First-principles data

According to r2SCAN-D4//ωB97X-D3(BJ), the gas-phase dissociative ionization e⁻ + InCl2(OEt) → InCl(OEt)⁺ + Cl + 2 e⁻ (remark: not checked against measurements) has a thermodynamic energy threshold E_thr at 0 K of 11.24 eV.

At the r2SCAN-D4//ωB97X-D3(BJ) level, the gas-phase reaction Hf(CH3)2Cp2 + cyclo[CH2SiH2CH2SiH2] → Hf(CH2SiH2CH2SiH2CH3)(CH3)Cp2 (second reactant: a molecular model of a carbosilane ring of two Si; surface modeled: a low-k organosilicate) (remark: not checked against measurements; another of the model's groups binds in the highest saddle, which may lie too low) shows an enthalpy of activation at 298 K (singlet pathway, from separated reactants) of 154.7 kJ mol⁻¹.

According to ωB97M-V//ωB97X-D3(BJ), the gas-phase dissociation Zr(NMe2)2(OH)2⁺ → Zr(NMe2)2(OH) + OH⁺ (remark: not checked against measurements) has an energy change on dissociation at 0 K of 11.37 eV.

According to rev-vdW-DF2, PF3 adsorbed on Rh(111) precovered with 5.1 P per nm² (1.57 nm² cell) (remark: this method missed its lab check on clean surfaces; the surface itself rearranges; the clean surface's cell may differ in width) has an adsorption energy difference from the bare surface (positive if weaker) of 0.36 eV.

At the CCSD(T)//ωB97X-D3(BJ) level, the gas-phase addition reaction of WOF4 with N2H4 giving W(NH2NH)(OH)F4 (remark: not checked against measurements) shows a ΔH_rxn at 298 K of -20.8 kJ mol⁻¹.

According to HSE06 on r2SCAN+rVV10 geometries, an unsupported (110) nanosheet comprising 8 cationic layers of orthorhombic Pca21-ZrO2 (polar c axis, bare surfaces) (remark: not checked against measurements; the k-mesh can miss a band edge) has an electron affinity (EA) based on the bulk conduction band edge, averaged over the top and bottom surfaces of 1.27 eV.

At the LAK on r2SCAN geometries level, an O atom (neighbours Zn at 1.95 Å (which has 4 O), Zn at 2.01 Å (4 O), In at 2.23 Å (4 O), In at 2.30 Å (7 O); 2.72 Å from the defect) at an O vacancy (charge +1; the missing O was bonded to 1 In and 3 Zn; nearest metals In at 1.7 Å, Zn at 2.2 Å, Zn at 2.4 Å, Zn at 2.9 Å and Zn at 3.3 Å) in amorphous oxide of In and Zn in the atomic ratio 1:1 (remark: not checked against measurements; a learned potential made the glass; it may ionize in a larger cell; this form is never the stable one in HSE06) shows a ¹⁷O isotropic hyperfine coupling constant of -46.1 MHz, a smallest-magnitude principal value of the ¹⁷O hyperfine tensor of -35.4 MHz, a ¹⁷O HFC tensor principal value of intermediate magnitude of -35.7 MHz and a ¹⁷O hyperfine principal value (largest in magnitude) of -67.3 MHz.

At the DD-PBE0 on HSE06 geometries level, a Ru interstitial in monoclinic HfO2 (charge +2, spin 1, about Ci symmetry, nucleus: O with 1 Ru at 2.00 Å and 3 Hf at 2.18 to 2.21 Å, 2.0 Å from the atom with the most spin, mean of 2 alike) (remark: the ground state is unsure) shows an isotropic ¹⁷O hyperfine constant A_iso of -3.05 MHz, a ¹⁷O anisotropic hfi parameter (A∥ − a)/2 of -4.78 MHz, a CQ(¹⁷O) of -3.27 MHz and a net spin within the atom's Voronoi cell of 0.061 electrons.